Simulation summary

With DFT (r2SCAN), we obtain for Li at the Hf position in monoclinic HfO₂ (No. 14) (charge state -3, C1 symmetry) a minimum Li-O bond distance at the defect site of 1.937 angstrom and a net spin magnetic moment of 0 Bohr magnetons.

With PBEsol at r2SCAN's lattice, we obtain for a Li interstitial defect in monoclinic Ga₂O₃ (defect charge +1, Cs point symmetry) a minimum Li-O bond distance at the defect site of 1.745 angstrom.